crystal & space group & system & functional & remark & result \\
\hline
regular Si-O bond near the interface of orthorhombic Hf0.5Zr0.5O2(100) on amorphous SiO2 & - & 0.6 Å into the amorphous SiO2 from interface 1, total charge 0, reaction: among the atoms of Si-O + HF, a step that breaks Hf-O, Hf-O, Si-O, Si-F and O-H and forms Hf-O, Hf-O, Si-F, Si-O and O-H & r2SCAN+rVV10 & one path at one site in one model; a more direct path may be much lower; may include a change elsewhere in the stack; more than one step, with one saddle converged; not checked against measurements & TS energy referenced to the separated reactants, neutral site and gas-phase HF 0.90 eV \\
amorphous InGaZnO4 (cooled at 3 K/ps) & - & Ga atom (bonded to 4 O; 2.64 Å from the defect) at an O vacancy (charge +2; the missing O was bonded to 1 In, 1 Ga and 2 Zn; nearest metals Zn at 2.1 Å, In at 2.2 Å, Zn at 2.3 Å, Ga at 2.6 Å and Ga at 3.6 Å) & r²SCAN & not checked against measurements; a learned potential made the glass; includes a lasting rearrangement of the glass; without the cell's charged background, about 0.2 eV higher per unit of positive charge; with the core hole its sign may differ & ΔE$_{B}$(Ga 1s, initial state) with respect to the pristine-film Ga average 0.88 eV; initial-state gallium 1s core-electron binding energy minus that of the same atom without the defect 0.23 eV \\
substitutional N on the O site in amorphous In-Zn-O (In:Zn = 1:5) & - & O site originally coordinated by four Zn atoms at 1.94, 1.94, 2.03 and 2.14 Å & r²SCAN & a learned potential made the glass; not checked against measurements, and a related check on crystals missed; one site in one model; in a larger cell the conduction band may take its electrons & transition level ε(+/-) measured from the VBM 0.43 eV \\
ruthenium aluminide & Pm-3m & zirconium on an aluminum site at an antiphase domain boundary lying on (110), R = 1/2[1-11], after in-plane sliding away from the ideal structure & PBEsol on r2SCAN geometries & not checked against measurements & ΔE$_{seg}$ (site adjacent to the fault plane, nearest position, negative = segregation favored) -0.131 eV \\